First-principles data

formula, symmetry, system, expt., functional, remark, result
WMoSe2Te2, P3m1, at 3 GPa, -, GW (G0W0 from PBE), doubtful, theoretical min. direct gap 1.549 eV
K2WO4, C2/m, "+1.6% biaxial strain in the (001) plane, other dimensions held", -, PBEsol, -, mean nearest-neighbor separation 2.038 Å; shortest O nearest-neighbour distance 1.786 Å; longest O bond length in the first coordination shell 1.787 Å
Ru2CoIrSi8, R3m, at 12 gigapascals, -, PBEsol, -, volume change -5.515 %
Li5TaO5, C2/m, -0.8% strain applied along the [100] axis, -, optB88-vdW, -, volume per atom 10 Å³ per atom
Ti2NbCo4Al5, Pm, -0.75% biaxial strain in the (100) plane, -, MACE-MPA-0 (machine-learned potential), -, E_strain 1.108 meV atom⁻¹; avg. in-plane stress (+ = tension) -1.733 GPa
HfTiMo2, P2/m, at 3 gigapascals, -, BLYP, -, density of states within about 0.2 eV of the Fermi energy 1.101 states/eV per atom
LiMnF3, P213, -, -, PBEsol, not the ground state, E_f -2.5 eV per atom
Fe4GeSi3, R3, -, -, PBEsol, -, a 6.299 Å; length of lattice vector c 7.781 Å; ρ_calc 7.085 g/cm^3; mean nearest-neighbor separation 2.290 Å; shortest Fe nearest-neighbour distance 2.281 Å; longest Fe bond length in the first coordination shell 2.764 Å
FePd6Au, P4/mmm, -, -, EAM (force field), -, stiffness matrix element C44 71.10 GPa; Poisson's ratio (Hill) 0.381; polycrystalline longitudinal sound velocity 4.480 km s⁻¹; polycrystalline shear wave velocity 1.962 km s⁻¹; Debye temperature from elastic constants 269.6 K
Ta2Nb2AsP3, C2, "+2% uniaxial strain along [100], other dimensions held", -, r2SCAN, -, E_strain 8.239 meV atom⁻¹; axial stress under uniaxial loading (tensile positive) 8.093 GPa
cubic strontium magnesium tungstate, -, -, -, PBEsol, -, volume per atom 12 Å³ per atom
Ga2InB3P6, R3, at 3 GPa, -, rev-vdW-DF2, -, volume per atom 16 Å³ per atom
PbSi5C6, P3m1, -, -, PBEsol, -, "ρ_calc 5.061 g/cm^3; mean nearest-neighbor separation 1.900 Å; a 3.176 Å; length of lattice vector c 15.76 Å; ⟨dNN⟩ (Pb site, 4-fold coordination) 2.162 Å"
cubic silver niobium oxide, -, -, AgNbO3 (phase not stated): band gap = 2.9 eV, HSE06@PBE, -, theoretical band gap 3.3 eV
Ba3In2O6, I4/mmm, -, -, PBEsol, -, electron band mass 0.31 m₀
ScSbGe2Te2, P4mm, -, -, PBEsol, -, "ρ_calc 6.788 g/cm^3; mean nearest-neighbor separation 2.898 Å; a 3.912 Å; length of lattice vector c 9.068 Å; ⟨dNN⟩ (Sb site, 9-fold coordination) 3.142 Å"